DFT results

At the Stillinger-Weber (force field) level, rhombohedral Hg2S3Te2Zn3 (R3m) (remark: without LO-TO splitting) shows a highest-frequency Γ mode without LO–TO splitting of 439 cm⁻¹.
According to PBEsol, orthorhombic CGd3 (Immm) (remark: without LO-TO splitting) has a highest-frequency Γ mode without LO–TO splitting of 371 cm⁻¹.